{"formula": "Cl6CoKY", "sg": "P312, No. 149", "xc": "r²SCAN", "net magnetic moment [μB per atom]": 0.33}
{"formula": "YScAu2Cd2", "sg": "P4/mmm", "case": "+3% biaxial strain in the (110) plane", "xc": "GGA-PBEsol", "volume [Å³ per atom]": 21.1}